First-principles data

Crystal  Space group  Method  Lattice thermal conductivity at 300 K, averaged over x, y and z [W/(m·K)]  Lattice thermal conductivity perpendicular to the c axis at 300 K [W/(m·K)]  c-axis lattice thermal conductivity at 300 K [W/(m·K)]  Directionally averaged lattice thermal conductivity at 300 K without isotope scattering [W/(m·K)]
calcite-type AlBO3  No. 167  PET-OMat-S (machine-learned potential)  35.10  35.23  34.85  35.56